According to r²SCAN, orthorhombic VCoGe (Pnma, orthorhombic) (-1.6% biaxial strain in the (001) plane) (remark: doubtful: the average over energy may be far from the value at the Fermi level itself, and can even change the other way) has a density of states within about 0.4 eV of the Fermi level of 0.768 states/eV per atom.
According to LDA, InB2As3 (P63mc) has a density of states within about 0.4 eV of the Fermi level of 0.285 states/eV per atom.
At the GGA-PBEsol level, Ti3VC2P2 (P-3m1) shows a density of states within about 0.4 eV of the Fermi level of 0.440 states/eV per atom, a shear modulus (Hill average) of 118.0 GPa, a Young's modulus (Hill average) of 298.3 GPa, a highest zone-centre vibration of the computed cell of 618.2 cm⁻¹, an energy relative to the P3m1 order of -0.569 meV/atom and a Poisson's ratio (Hill average) of 0.264.
According to vdW-DF2, Hf3TiSe8 (R-3m) (at 6 GPa) has a density of states within about 0.4 eV of the Fermi level of 0.196 states/eV per atom.
At the GGA-PBEsol level, cubic Ni$_4$AgSe$_8$ (F$\bar{4}$3m, cubic) (+1.6% uniaxial strain along [111]) shows a density of states within about 0.4 eV of the Fermi level of 0.588 states/eV per atom, an energy relative to the unstrained cell of 0.885 meV/atom and a uniaxial stress, positive in tension of 0.840 GPa.
According to GGA-PBEsol, rhombohedral MgZr$_2$Pt$_4$Zn (R3m, rhombohedral) (R3m order with 50% unlike pairs) has a density of states within about 0.4 eV of the Fermi level of 0.522 states/eV per atom and an energy relative to the R-3m order with 100% unlike pairs of 60.11 meV/atom.
At the r²SCAN level, Mg2Pd5Ag3Au2 (Cm) shows a density of states within about 0.4 eV of the Fermi level of 0.335 states/eV per atom.
According to GGA-PBEsol, orthorhombic Zr$_6$TiV$_3$Ag$_2$ (Pmm2, orthorhombic) (remark: doubtful) has a density of states within about 0.4 eV of the Fermi level of 1.318 states/eV per atom, a spin polarisation near the Fermi level of -0.36 %, a largest spin moment on one atom of 0.602 μB and an energy relative to the I4mm order of 1.071 meV/atom.
At the HSE06 level, tetragonal TaRu$_5$CoAl$_5$ (I$\bar{4}$m2, tetragonal) shows a density of states within about 0.4 eV of the Fermi level of 0.320 states/eV per atom.
According to HSE06, tetragonal Ti$_2$NbCu$_6$Al$_3$ (P4/mmm, tetragonal) has a density of states within about 0.4 eV of the Fermi level of 0.386 states/eV per atom, a spin polarisation near the Fermi level of 4.34 % and a largest spin moment on one atom of 0.866 μB.
According to HSE06, trigonal Sr$_2$YO$_3$ (P$\bar{3}$m1, trigonal) (P-3m1 order with 17% unlike pairs) has a density of states within about 0.4 eV of the Fermi level of 0.167 states/eV per atom.
At the GGA-PBEsol level, cubic Nb$_8$AlCr$_3$Mo$_4$ (Pm$\bar{3}$m, cubic) shows a density of states within about 0.4 eV of the Fermi level of 0.911 states/eV per atom.
At the r²SCAN level, TiMoSi6C8 (R3m) (at 15 GPa) shows a density of states within about 0.4 eV of the Fermi level of 0.130 states/eV per atom.
At the rVV10 level, trigonal TiWS$_2$Se$_2$ (P$\bar{3}$m1, trigonal) (on the lattice of NbWS2Se2) shows a density of states within about 0.4 eV of the Fermi level of 0.306 states/eV per atom, a shear modulus (Hill average) of 24.52 GPa, a Young's modulus (Hill average) of 62.80 GPa, an elastic constant C11 of 157.6 GPa, an elastic constant C12 of 48.85 GPa and an elastic constant C13 of 10.77 GPa.
At the HSE06 level, FeSi5 (I4/mcm) (-1% biaxial strain in the (001) plane) shows a density of states within about 0.4 eV of the Fermi level of 0.342 states/eV per atom, an energy relative to the unstrained cell of 2.690 meV/atom and a mean in-plane stress, positive in tension of -3.557 GPa.
According to LAK, orthorhombic SrCa$_2$Cr$_3$Ni$_3$P$_6$ (F222, orthorhombic) has a density of states within about 0.4 eV of the Fermi level of 0.590 states/eV per atom.
According to SCAN+rVV10, MnPd5As (P4/mmm) (spins parallel) has a density of states within about 0.4 eV of the Fermi level of 0.308 states/eV per atom, a spin polarisation near the Fermi level of 27.20 % and a largest spin moment on one atom of 4.189 μB.
At the HSE06 level, tetragonal Ta$_2$MnPd$_9$ (I4/mmm, tetragonal) (+2.4% uniaxial strain along [100], other dimensions held) (remark: not the ground state) shows a density of states within about 0.4 eV of the Fermi level of 0.397 states/eV per atom, a spin polarisation near the Fermi level of 14.51 %, a largest spin moment on one atom of 4.588 μB and a uniaxial stress, positive in tension of 7.119 GPa.
At the r²SCAN level, tetragonal Ca$_4$Zn$_2$N$_2$BiSb (I4/mmm, tetragonal) shows a density of states within about 0.4 eV of the Fermi level of 0.109 states/eV per atom.
According to r2SCAN+D3(BJ), orthorhombic TiNb$_2$MoS$_8$ (Imm2, orthorhombic) (at 1.5 GPa) has a density of states within about 0.4 eV of the Fermi level of 0.607 states/eV per atom.
At the r2SCAN+D3(BJ) level, monoclinic Hf$_2$Zr$_3$Se$_4$Te$_6$ (Cm, monoclinic) shows a density of states within about 0.4 eV of the Fermi level of 0.205 states/eV per atom.
According to AM05, Cu2SiSe3 (Cm) has a density of states within about 0.4 eV of the Fermi level of 0.137 states/eV per atom.
According to r²SCAN, PtCo5Al6 (Cmmm) (at 2 GPa) has a density of states within about 0.4 eV of the Fermi level of 0.371 states/eV per atom, a spin polarisation near the Fermi level of 41.95 % and a largest spin moment on one atom of 0.714 μB.
According to GGA-PBEsol, tetragonal GaMnIr$_2$ (P4/mmm, tetragonal) (spins parallel) has a density of states within about 0.4 eV of the Fermi level of 0.429 states/eV per atom and a largest spin moment on one atom of 3.371 μB.